Task: estimate the r2SCAN meta-GGA result for TaHf₃N (Pmn2₁).
Answer: Hf 5d electron count per atom (filled states) 2.9, occupied Hf 5d band center relative to the Fermi level -2.13 eV, Ta 5d electron count per atom (filled states) 3.8, occupied Ta 5d band center relative to the Fermi level -1.80 eV, N 2p electron count per atom (filled states) 4.1 and occupied N 2p band center relative to the Fermi level -5.45 eV